{"compound": "ThFe2Si2", "space_group": "I4/mmm", "system": "(103) surface, no spin", "method": "GGA-PBE", "γ_surf [J/m²]": 1.8}
{"compound": "Ba5Te2O11", "space_group": "Immm", "system": "interstitial H", "method": "r²SCAN+rVV10, against HSE06's band edges", "interstitial hydrogen donor depth E_C − E_D [eV]": 1.09, "acceptor ionisation energy (E_A − E_V) [eV]": 3.80, "deepest defect energy level (above the VBM or below the CBM, whichever is closer) [eV]": 1.09}
{"compound": "rhombohedral Eu2BeSiF2", "space_group": "R3m", "method": "HSE06", "calculated band gap [eV]": 0.0}
{"compound": "rhombohedral ZnO", "space_group": "R3m", "method": "HSE06", "net magnetization [μB/atom]": 0.0, "experimental value": "ZnO (P63mc): saturation moment per atom 0.0045 μB (298 K, defect-induced magnetism, 480 nm thick film, maximum versus thickness; bulk is diamagnetic, SQUID magnetometry)"}